1. CsNaCuTaTe2Se2 (Ama2): r2SCAN+rVV10 formation energy from the elements -0.9 eV atom⁻¹
2. La3SiTe2 (001) surface (I4/mmm): r2SCAN+rVV10 surface energy γ 0.4 J/m2